DFT results

formula & system & method & remark & result \\
\hline
2×1-reconstructed (100) face of germanium with one hydrogen atom chemisorbed on every dimer atom & band of the bend of GeH bonded to three Ge (2 modes per cell) at the reacting site before the step Ge-H* + Hf(NEtMe)4 → Ge-NEtMe* + HfH(NEtMe)3, in-plane cell area of 1.3 nm² & r2SCAN+rVV10 & - & intensity-weighted centroid of the harmonic frequencies 555 cm-1; harmonic wavenumber with deuterium substituted for hydrogen 396 cm-1 \\
α-cristobalite SiO$_{2}$(101) with a single-silanol density of 4.9 nm⁻² & band of the skeletal bend at C bonded to three C and Ru (2 modes per cell) at the reacting site before the step O-Ru(EtCp)* + N2H4 → O-Ru(NHNH2)* + EtCpH (earlier: Ru(EtCp)(dmpd) binds at O-H and loses dmpd as Hdmpd; dmpd = 2,4-dimethylpentadienyl), in-plane cell area of 1.6 nm² & PBEsol & such values missed their lab check in r2SCAN+rVV10; another conformer than in r2SCAN+rVV10 & intensity-weighted centroid of the harmonic frequencies 589 cm-1 \\
zincite (zinc oxide) & sulfur–nitrogen complex (SO–NO), charge -1, C1 symmetry, local vibrational mode: the 3rd highest of 4 & RPBE at r2SCAN's lattice & its lab check passed, but had no case like this & harmonic vibrational wavenumber 628 cm-1 \\
Ru(0001) with no preadsorbed species & band of the C-O stretch of O bonded to C and Ru (the higher in wavenumber of 2 such; one mode per cell) at the reacting site after the step W(CO)6 → W(CO)5* + CO*, in-plane cell area of 1.0 nm² & PBEsol & such values missed their lab check in r2SCAN+rVV10; the product may have lower forms & ω$_{harm}$ 1508 cm-1 \\
β-Si$_{3}$N$_{4}$(0001) with NH$_{2}$ and NH coverages of 6.0 and 6.0 nm⁻² & band of the Si-N stretch of NH2 bonded to Si (mixed with the motion of the slab's own bonds; the lower in wavenumber of 2 such; one mode per cell) at the reacting site after the step N-H* + Hf(NEtMe)4 → N-Hf(NEtMe)3* + HNEtMe, in-plane cell area of 1.5 nm² & PBEsol & such values missed their lab check in r2SCAN+rVV10; the product may have lower forms; less sure, as it couples to atoms that were held & ω$_{harm}$ 792 cm-1 \\
Ir(111) with no preadsorbed species & band of the rock of CH2 bonded to C and Zn (mixed with the rock of CH3 bonded to C; one mode per cell) at the reacting site after the step ZnEt2 → ZnEt* + Et*, in-plane cell area of 1.0 nm² & rev-vdW-DF2 & such values missed their lab check in r2SCAN+rVV10; the product may have lower forms & ω$_{harm}$ 610 cm-1 \\
(1$\bar{1}$02)-oriented α-Al$_{2}$O$_{3}$ with a hydroxylated surface (4.1 terminal and 4.1 bridging OH sites/nm²) & band of the antisymmetric Si-C stretch of CH3 bonded to Si (mixed with the rock of CH3 bonded to Si; one mode per cell) at the reacting site after the step O-H* + SiMe3(NMe2) → O-SiMe3* + HNMe2, in-plane cell area of 1.2 nm² & r2SCAN+rVV10 & such values missed their lab check in r2SCAN+rVV10; the product may have lower forms & ω$_{harm}$ 687 cm-1 \\
clean Si$_{0.5}$Ge$_{0.5}$(001) (2 × 1) & band of the Si-H stretch of SiH bonded to two Ge and Si (one mode per cell) at the reacting site after the step Si2H6(g) → Si2H5* + H* (at the two atoms of one dimer (bare Si and bare Si)), in-plane cell area of 2.5 nm² & PBEsol & the product may have lower forms & ω$_{harm}$ 2085 cm-1 \\
otherwise H-terminated Si(001)-2×1 & band of the bend of SiH bonded to Ge and two Si (2 modes per cell) at the reacting site after the step Ge2H6(g) → Ge2H5* + H* (at the two atoms of one dimer (bare Si and bare Ge)), in-plane cell area of 2.4 nm² & rev-vdW-DF2 & the product may have lower forms & intensity-weighted centroid of the harmonic frequencies 598 cm-1 \\
AlN(10$\bar{1}$0) with all Al on-top sites singly occupied by OH and all N on-top sites by H & gain peak (mostly the antisymmetric N-C stretch of CH3 bonded to N) in the infrared difference spectrum (after less before, reacting groups only, field normal to the surface, 20 cm-1 line width) of the step O-H* + Hf(NMe2)4 → O-Hf(NMe2)3* + HNMe2, in-plane cell area of 0.9 nm² & r2SCAN+rVV10 & noisy force constants; the product may have lower forms & ω$_{harm}$ 1172 cm-1 \\
2H-tungsten diselenide & tantalum–oxygen complex (TaW–OSe), 2H polytype, at the measured lattice, charge -1, Cs symmetry, local vibrational mode: the 3rd highest of 4 & r²SCAN & - & harmonic vibrational wavenumber 485 cm-1; harmonic wavenumber after ¹⁶O → ¹⁸O isotopic substitution of the defect's oxygen 459 cm-1 \\
clean Si$_{0.25}$Ge$_{0.75}$(001) (2 × 1) & band of the rock of SiH2 bonded to C and Si (mixed with the motion of the slab's own bonds; one mode per cell) at the reacting site after the step SiH3CH3(g) → SiH2CH3* + H* (at the two atoms of one dimer (bare Si and bare Si)), in-plane cell area of 2.5 nm² & PBEsol & the product may have lower forms & ω$_{harm}$ 427 cm-1 \\
a-InGaZnO$_{4}$ with 6.9 surface OH sites per nm² & band of the torsion of OH bonded to Ga (mixed with the bend of OH bonded to In and Zr; 2 modes per cell) at the reacting site after the step O-ZrCl3* + H2O → O-ZrCl2(OH)* + HCl (earlier: ZrCl4 binds at O-H and loses Cl as HCl), in-plane cell area of 1.2 nm² & r2SCAN+rVV10 & such values missed their lab check in r2SCAN+rVV10; one small patch, and a learned potential made the glass; other bonds also changed, which the equation doesn't show; the product may have lower forms & intensity-weighted centroid of the harmonic frequencies 492 cm-1; harmonic wavenumber with deuterium substituted for hydrogen 355 cm-1 \\
ZB gallium arsenide & tin–boron complex (SnGa–BGa), charge +1, Cs symmetry, local vibrational mode: the 2nd highest of 3 & RPBE at r2SCAN's lattice & - & vibrational wavenumber in the harmonic approximation using a cell with 64 sites and a single k point 530 cm-1 \\
GaN(10$\bar{1}$0) with all Ga on-top sites singly occupied by NH$_{2}$ and all N on-top sites by H & band of the wag of NH2 bonded to Ga and Hf (one mode per cell) at the reacting site after the step N-H* + HfCl4 → N-HfCl3* + HCl, in-plane cell area of 1.0 nm² & r2SCAN+rVV10 & the product may have lower forms & ω$_{harm}$ 905 cm-1 \\
Rh(111) with no preadsorbed species & band of the Al-Cl stretch of Cl bonded to Al (one mode per cell) at the reacting site after the step AlCl3 → AlCl2* + Cl*, in-plane cell area of 1.0 nm² & r2SCAN+rVV10 & such values missed their lab check in r2SCAN+rVV10; the product may have lower forms & ω$_{harm}$ 553 cm-1 \\